formula & space group & system & theory & result & lab value \\
\hline
CsCaP & P4/nmm & - & r2SCAN+rVV10 & density 3.31 g/cm³; energy above competing phases -103 meV/atom; cohesive energy 3.19 eV/atom & - \\
TiBCl & P-3m1 & - & r2SCAN+rVV10 & density 3.87 g/cm³; energy above competing phases 30 meV/atom; cohesive energy 5.67 eV/atom; states at Fermi level 0.24 per eV per atom & - \\
CaTe & P-6m2 & no spin & r2SCAN+rVV10 & density 4.26 g/cm³; cohesive energy 4.10 eV/atom & CaTe (B1, Fm-3m): density = 4.33 g/cm³; CaTe (Fm-3m): cohesive energy = 662 kJ/mol (heats of formation) \\
KBa$_{3}$Bi$_{4}$O$_{12}$ & Im-3m & - & r2SCAN & density 7.59 g/cm³; energy above competing phases 1 meV/atom; cohesive energy 4.34 eV/atom; states at Fermi level 0.10 per eV per atom & - \\
Zr$_{2}$BeSi & Amm2 & - & r2SCAN & density 5.34 g/cm³; energy above competing phases 7 meV/atom; cohesive energy 5.64 eV/atom; states at Fermi level 0.57 per eV per atom & - \\
LiMgSCl & P4/mmm & - & r2SCAN & density 2.38 g/cm³; energy above competing phases 55 meV/atom & - \\
LiNbO3-type gallium ferrite & R3c & - & r2SCAN & density 5.85 g/cm³; energy above competing phases 41 meV/atom; cohesive energy 5.05 eV/atom & FeGaO3 (phase not stated): density = 5.53 g/cm³ (Ga(2-x)Fe(x)O3 with x about 1, orthorhombic) \\
Cu5ZnAl3 & P-62m & - & PBE & density 6.47 g/cm³; energy above competing phases 52 meV/atom; cohesive energy 3.37 eV/atom; states at Fermi level 0.27 per eV per atom & - \\
zinc tetracyanonickelate & Cccm & spin-unpolarized & r2SCAN & density 2.18 g/cm³; cohesive energy 5.39 eV/atom & - \\
SnF$_{3}$ & R-3 & - & r2SCAN & density 4.29 g/cm³; energy above competing phases 29 meV/atom; cohesive energy 4.05 eV/atom & - \\
Cs2Al[B(OH)4](OH)4 & P42/n & - & r2SCAN & density 3.06 g/cm³; energy above competing phases 14 meV/atom; cohesive energy 4.32 eV/atom & - \\
NaCu$_{4}$P$_{2}$ & R-3m & - & r2SCAN & density 5.37 g/cm³; energy above competing phases 27 meV/atom; cohesive energy 3.58 eV/atom; states at Fermi level 0.22 per eV per atom & - \\
LiCaVO$_{4}$ & Cmcm & - & r2SCAN & density 3.02 g/cm³; energy above competing phases 2 meV/atom; cohesive energy 5.69 eV/atom & - \\
KF3 & P4/mbm & - & r2SCAN+rVV10 & density 2.63 g/cm³; energy above competing phases 24 meV/atom; cohesive energy 2.49 eV/atom & - \\
RaPoO$_{3}$ & R3c & - & r2SCAN+rVV10 & density 9.04 g/cm³; energy above competing phases -59 meV/atom; cohesive energy 4.53 eV/atom & - \\
VO2F & Cc & - & r2SCAN & density 3.49 g/cm³; energy above competing phases 52 meV/atom; cohesive energy 5.40 eV/atom & - \\